DFT results

* aminated m-HfO2(001) with 3.8 bridging NH2/nm² and 3.8 bridging OH/nm², surface Hf atom (bonded to 5 O and N, and to Cl of the adsorbate; 1.2 Å below the adsorbate-free surface's top heavy atom) beside intact adsorbed MoO2Cl2, coverage 0.95 per nm²: HSE06 ΔSCF on r2SCAN+rVV10 geometries (remark: its lab check passed, but had no case like this; the surface is metastable, as it has a lower form; less sure for a transition metal in a compound) binding energy offset of the hafnium 4f7/2 photoemission peak from the substrate's own peak 0.06 eV